DFT results

With optB88-vdW//r2SCAN+rVV10, we obtain for the reaction [C5H7O2]* + MoCl5 → Cl* + [C5H7O2]MoCl4* at a full inhibitor layer of acetylacetone (enol) (bound by Hacac → C5H7O2* + ½ H2; 2.7 per nm²) on bare W(110) (1.48 nm² cell) (remark: not checked against measurements; a lower path may exist; the top may be a constrained point on the way into the layer) a ΔE‡ relative to the separated reactants of -0.57 eV.
Calculations on atomic Si adsorbed on Si-terminated tetragonal MoSi2(112) precovered with 16.9 Si per nm² (1.24 nm² surface supercell) with rev-vdW-DF2 (remark: the surface itself rearranges; the layer rearranges into a lower form than its reference) yield a nearest-neighbour distance from adsorbate Si to surface Si of 2.38 Å.